First-principles data

MoIrP (No. 62)
functional: r2SCAN meta-GGA
negative of the ratio of the real to the imaginary part of the permittivity at 450 nm: 0.00
spectral reflectance at 450 nm: 50 %
absolute reflectance anisotropy between polarizations at 450 nm: 8 points